Co1 Ga1 Se8 V3 [R3m], at 300 K by r²SCAN => median phonon MFP for thermal transport 85 nm, median speed of heat-carrying phonons 2.6 km/s, median heat-carrier lifetime 30 ps
monazite-type SrSeO₄, at 300 K by r²SCAN => phonon thermal conductivity 1.5 W/m·K, κL (isotopically pure) 1.5 W/m·K, κ_lat (grain size 100 nm) 1.4 W/m·K, lattice thermal diffusivity 0.72 mm²/s, isochoric volumetric heat capacity 2.13 MJ/(m³ K), heat-capacity-weighted relative anharmonic linewidth (% of phonon frequency) 3.5
Cs1 Cu1 La2 S3 Te1 [Cmcm] by r2SCAN+rVV10 => one-dimensional r.m.s. amplitude of vibration of cesium atoms at 0 K 0.047 Å, one-dimensional r.m.s. amplitude of vibration of lanthanum atoms at 0 K 0.036 Å, one-dimensional r.m.s. amplitude of vibration of copper atoms at 0 K 0.059 Å, one-dimensional r.m.s. amplitude of vibration of tellurium atoms at 0 K 0.042 Å, one-dimensional r.m.s. amplitude of vibration of sulfur atoms at 0 K 0.053 Å
Ca1 Ge2 Mg1 O6 [C2/c] by r²SCAN => vibrational free energy at 50 K 73 meV atom⁻¹, vibrational free energy at 100 K 72 meV atom⁻¹, vibrational free energy at 200 K 64 meV atom⁻¹, vibrational free energy at 298 K 49 meV atom⁻¹, vibrational free energy at 600 K -31 meV atom⁻¹, vibrational free energy at 1000 K -192 meV atom⁻¹
Ni2GeSi [P21/m] by r²SCAN => Drude plasma energy 5.3 eV, root-mean-square Fermi velocity 0.71 ×10⁶ m/s, total density of states at EF (spin up + spin down) 0.27 per eV per atom, λ 0.23, electron–phonon transport coupling constant λtr 0.27, phonon energy at which the cumulative transport electron-phonon coupling reaches half its total 19 meV
γ-P₃N₅ by r²SCAN => mean phonon frequency ⟨ω⟩ for P atoms 558 cm^-1, mean phonon frequency ⟨ω⟩ for N atoms 705 cm^-1
Ag2 F8 Sr1 [I422] by r2SCAN+SOC => intrinsic σ/τ along the a axis at 900 K 6.1e-05 ×10¹⁸ per Ω m s, relaxation-time-normalized electrical conductivity of the undoped crystal parallel to the c axis at 900 K 3.5e-05 ×10¹⁸ per Ω m s
Cr1 O6 Pd2 [P-1], at 300 K by r2SCAN+rVV10 => median vg of heat-carrying phonons along the direction of lowest κ 1.6 km/s, median lifetime of phonons carrying heat along the worst-conducting direction 30 ps
Hf5 Sb3 Zn1 [P6₃/mcm] by r²SCAN => frequency-pressure slope of the highest phonon mode 2.4 cm-1/GPa, Grüneisen parameter of the highest-frequency mode 1.46, minimum Grüneisen coefficient of vibrational modes with wavenumbers of at least 50 cm-1 1.0, elastic bulk modulus 129 GPa
Hf2 O6 Ti1 [P4₂/mnm], at 300 K by r²SCAN => phonon thermal conductivity 7.4 W/m·K, κL (isotopically pure) 7.4 W/m·K, κ_lat (grain size 100 nm) 5.1 W/m·K, lattice thermal diffusivity 2.7 mm²/s, isochoric volumetric heat capacity 2.69 MJ/(m³ K), heat-capacity-weighted relative anharmonic linewidth (% of phonon frequency) 3.2
MnIn4SnS8 [R3m] by r²SCAN => one-dimensional r.m.s. amplitude of vibration of manganese atoms at 0 K 0.051 Å, one-dimensional r.m.s. amplitude of vibration of indium atoms at 0 K 0.042 Å, one-dimensional r.m.s. amplitude of vibration of tin atoms at 0 K 0.041 Å, one-dimensional r.m.s. amplitude of vibration of sulfur atoms at 0 K 0.053 Å
B3 Ba5 Cl1 O9 [C222₁] by r²SCAN (remark: signs depend on the cell's orientation) => r63 (electronic contribution) 0.24 pm/V, r52 (electronic contribution) 0.24 pm/V, r41 (electronic contribution) 0.25 pm/V
ErH3 [P-3c1], electrons by r2SCAN+SOC (remark: The undoped crystal's own electrons and holes change the coefficient by 10 μV/K or more up to 10¹⁹ per cm³ at 300 K, up to 10²⁰ at 600 K and up to 10²⁰ at 900 K, and the second set's often at heavier doping and lower temperature too. Those values, of which some even have their sign reversed, hang on the gap, and on giving electrons and holes the same relaxation time. r2SCAN can close a real gap. In the DFT code and without spin-orbit coupling, HSE06 gives these bands a gap of 0.15 eV) => Seebeck coefficient (1e+18 cm⁻³ doping, 300 K) 4 μV/K, Seebeck coefficient (1e+19 cm⁻³ doping, 300 K) -18 μV/K, Seebeck coefficient (1e+20 cm⁻³ doping, 300 K) -56 μV/K
post-perovskite CaIrO₃ by r²SCAN => one-dimensional r.m.s. amplitude of vibration of calcium atoms at 298 K 0.076 Å, one-dimensional r.m.s. amplitude of vibration of iridium atoms at 298 K 0.051 Å, one-dimensional r.m.s. amplitude of vibration of oxygen atoms at 298 K 0.071 Å
Ga2 Ge2 O7 [P2₁/c] by r²SCAN (remark: has imaginary modes) => minimum phonon frequency (negative if imaginary) -32 cm^-1, largest phonon frequency in the Brillouin zone 1079 cm^-1, frequency of the uppermost LO branch as q → 0 1079 cm^-1
FeCrO3 [R-3] by r2SCAN+U => one-dimensional r.m.s. amplitude of vibration of iron atoms at 298 K 0.062 Å, one-dimensional r.m.s. amplitude of vibration of chromium atoms at 298 K 0.054 Å, one-dimensional r.m.s. amplitude of vibration of oxygen atoms at 298 K 0.066 Å
stillwellite-(Ce) (CeSiBO₅) by r2SCAN+U and HSE06 => frequency of the strongest IR mode 869 cm^-1, maximum IR mode intensity 1714 km/mol, IR intensity summed over all modes 7175 km/mol, highest polar LO phonon frequency 1146 cm^-1
AgAlP2Se6 [C2], electrons by HSE06+SOC => Seebeck coefficient (1e+18 cm⁻³ doping, 900 K) -525 μV/K, Seebeck coefficient (1e+19 cm⁻³ doping, 900 K) -334 μV/K, Seebeck coefficient (1e+20 cm⁻³ doping, 900 K) -186 μV/K, Seebeck coefficient (1e+21 cm⁻³ doping, 900 K) -115 μV/K
ordered Sr₀.₇₅Ca₀.₂₅O [Cmmm] by r²SCAN => static εr 18.3
Cu1 Pr1 S2 [P2₁/c] by r²SCAN => one-dimensional r.m.s. amplitude of vibration of praseodymium atoms at 298 K 0.083 Å, one-dimensional r.m.s. amplitude of vibration of copper atoms at 298 K 0.128 Å, one-dimensional r.m.s. amplitude of vibration of sulfur atoms at 298 K 0.086 Å
antifluorite K₂S, holes by r2SCAN+SOC (remark: The holes are so heavy that they may hop rather than move in bands, which the calculation assumes) => Seebeck coefficient (1e+18 cm⁻³ doping, 900 K) 953 μV/K, Seebeck coefficient (1e+19 cm⁻³ doping, 900 K) 754 μV/K, Seebeck coefficient (1e+20 cm⁻³ doping, 900 K) 556 μV/K, Seebeck coefficient (1e+21 cm⁻³ doping, 900 K) 357 μV/K
Ca1 O4 Ru1 [I4₁/amd] by HSE => optical permittivity ε_opt 3.54, refractive index (RI) 1.88, birefringence 0.144, sub-bandgap reflectance 0.094, αe 9.68 Å³ per formula unit
CoTa2F12 [P-1] by r2SCAN+U+rVV10 => vibrational free energy at 50 K 55 meV atom⁻¹, vibrational free energy at 100 K 52 meV atom⁻¹, vibrational free energy at 200 K 38 meV atom⁻¹, vibrational free energy at 298 K 16 meV atom⁻¹, vibrational free energy at 600 K -91 meV atom⁻¹, vibrational free energy at 1000 K -289 meV atom⁻¹
Ag1 Hg2 In1 S4 [I-42m], holes by HSE06+SOC => (S²σ/τ)_max at T = 300 K 13 ×10¹⁰ W/(m K² s), (S²σ/τ)_max at T = 600 K 37 ×10¹⁰ W/(m K² s), (S²σ/τ)_max at T = 900 K 61 ×10¹⁰ W/(m K² s)